First-principles data

DFT (PBEsol) run on Mn2PI (space group Cm) finished: magnetic moment per atom = 0.00 μ_B/atom
DFT (PBE) run on Na2Mn2AsSb (space group P4mm), -2.4% uniaxial strain along [110] finished: magnetic moment per atom = 0.00 μ_B/atom
DFT (PBE) run on cubic TaPb2FeO6 (space group Fm-3m, no. 225), +2% biaxial strain in the (111) plane (remark: doubtful) finished: magnetic moment per atom = 0.50 μ_B/atom
DFT-LDA run on VS2, ultrathin sheet, on the lattice of VSe2 finished: magnetic moment per atom = 0.05 μ_B/atom